DFT results

Formula & Space group & Functional & Remark & Structural energy difference relative to the P213 form [meV per atom] \\
\hline
CoSi & P63/mmc & SevenNet-l3i5 (machine-learned potential) & - & 298.4 \\
FeSi & Fm$\bar{3}$m, No. 225 & DFT (LDA) & not the ground state; doubtful & 807.1 \\